Calculated properties

formula	space group	theory	remark	net magnetic moment μ [μ_B/atom]
SrPtBi	P-6m2	r2SCAN+rVV10	-	0.00
KNaGdScS4	P2_1/m	DFT-r2SCAN	the magnetic order is undecided	0.88
Ag2CuSbS4	I-42m	DFT-HSE06	-	0.00
SrCaZnP2	Cmc2_1	DFT-r2SCAN	-	0.00
PbCu2Ge2O7	Cmcm	r2SCAN+U	-	0.00
Hf5ZrN4	C2/m	DFT-r2SCAN	-	0.00
BeAlAsTe	Pmm2	DFT-r2SCAN	-	0.00
Ta3AlC2	R3m	DFT-r2SCAN	-	0.00
Ta4V5CrGe2	Amm2	DFT-r2SCAN	-	0.00
OsGaP	Aea2	DFT-r2SCAN	-	0.00
Hf3H8	R-3m	DFT-r2SCAN	-	0.00
ScMo2C3	P6_3/mmc	DFT-r2SCAN	-	0.00